Calculated properties

According to PBEsol, a neutral Si interstitial in Y2Ru3RhSi4 [P-4m2] (30-atom cell) has an electronic DOS in a window of about ±0.4 eV centered on the Fermi energy of 0.435 states/eV per atom.
At the r2SCAN level, Mo$_{W}$ (site 1 of 3) in W$_3$TaS$_5$Se$_3$ [P3m1, no. 156] (substituted fraction x = 1/9) shows an electronic DOS in a window of about ±0.4 eV centered on the Fermi energy of 0.181 states/eV per atom.
According to LDA, L12 TiAl3 [Pm-3m] has an electronic DOS in a window of about ±0.4 eV centered on the Fermi energy of 0.551 states/eV per atom.
According to PBEsol+SOC, Ni$_7$Fe$_5$Mn$_2$ [P4/mmm, no. 123] has an electronic DOS in a window of about ±0.4 eV centered on the Fermi energy of 1.043 states/eV per atom, a largest atomic spin magnetic moment of 2.519 μ_B and a magnitude of the largest atomic orbital magnetic moment of 0.052 μ_B.
At the r2SCAN level, Pd substituting for Ta in TaSi2 [P3212] (1 in 9) (remark: doubtful: the average over energy may be far from the value at the Fermi level itself, and can even change the other way) shows an electronic DOS in a window of about ±0.4 eV centered on the Fermi energy of 0.284 states/eV per atom.
According to PBEsol, neutral As$_{i}$ in La$_8$AsTe$_4$S$_3$ [R$\bar{3}$m, no. 166] (32-atom supercell) has an electronic DOS in a window of about ±0.4 eV centered on the Fermi energy of 0.480 states/eV per atom.
According to r²SCAN+D3(BJ), neutral Al$_{Pt}$ (4-fold site) in Al$_4$PdPt$_3$Sr$_2$ [P$\bar{4}$m2, no. 115] (30-atom supercell) has an electronic DOS in a window of about ±0.4 eV centered on the Fermi energy of 0.463 states/eV per atom.
According to PBEsol, Hg$_{Ga}$ in Ga$_2$Fe$_3$ [R$\bar{3}$m, no. 166] (substituted fraction x = 1/14) has an electronic DOS in a window of about ±0.4 eV centered on the Fermi energy of 0.707 states/eV per atom, a spin polarization ratio near the Fermi energy of -28.56 %, a total spin moment per cell of 43.63 μ_B and a largest atomic spin magnetic moment of 2.316 μ_B.
At the r²SCAN+SOC level, neutral V$_{P}$ (site 1 of 2) in In$_3$N$_2$P [P3m1, no. 156] (36-atom supercell) shows an electronic DOS in a window of about ±0.4 eV centered on the Fermi energy of 0.093 states/eV per atom.
According to HSE12, Ti6CN2O3 [C2/m] has an electronic DOS in a window of about ±0.4 eV centered on the Fermi energy of 0.291 states/eV per atom.
According to MS-B86bl, MoTi$_5$C$_6$ [C2/m, no. 12] has an electronic DOS in a window of about ±0.4 eV centered on the Fermi energy of 0.275 states/eV per atom.
At the r²SCAN+rVV10 level, CuNb$_4$Si [P4/mcc, no. 124] shows an electronic DOS in a window of about ±0.4 eV centered on the Fermi energy of 0.814 states/eV per atom.
According to WC, AlB2-type VB2 [P6/mmm] has an electronic DOS in a window of about ±0.4 eV centered on the Fermi energy of 0.398 states/eV per atom.
According to HSEsol+SOC, a neutral W vacancy (site 1 of 2) in Ti2W3N5 [P-6m2] (40-atom cell) has an electronic DOS in a window of about ±0.4 eV centered on the Fermi energy of 0.239 states/eV per atom.
At the OFR2 level, MoHf$_2$Si$_2$ [P4/mbm, no. 127] shows an electronic DOS in a window of about ±0.4 eV centered on the Fermi energy of 0.349 states/eV per atom.
At the r2SCAN level, TaSc$_{20}$Ge$_{11}$ [Amm2, no. 38] shows an electronic DOS in a window of about ±0.4 eV centered on the Fermi energy of 0.649 states/eV per atom.